Computed values

At the r²SCAN+rVV10 shifted to the HSE06 gap level, Ga2MgSe4 (P-42m, #111) shows a calculated absorption threshold measured from the band-gap energy of 0.10 eV, a direct absorption onset at α = 10 μm⁻¹ of 3.37 eV, a direct contribution to the absorption coefficient at 589 nm of 0.00 per μm and a theoretical maximum power conversion efficiency of a 0.5 μm thick solar cell from direct absorption of 13.7 %.
At the r²SCAN level, V (Pmma, #51) shows a CIE L* of 81, a colour parameter a* of -1, a CIELAB b* (+ yellow, − blue) of 0.00 and a C* value in CIELAB color space of 1.